Calculated properties

## WReO<sub>6</sub> (P4/mmm)
DFT (PBEsol) results
Debye temperature Θ<sub>D</sub> from the average sound velocity: 592.3 K

## AuTa (P4/mmm)
DFT (PBEsol) results
Debye temperature Θ<sub>D</sub> from the average sound velocity: 276.6 K